DFT results

| compound | space group | theory | calculated smallest direct band-gap energy Eg,dir [eV] |
|---|---|---|---|
| GdY15O24 | C2 | r2SCAN | 4.58 |
| La2MnVO6 | P21/c, No. 14 | r2SCAN+U | 0.71 |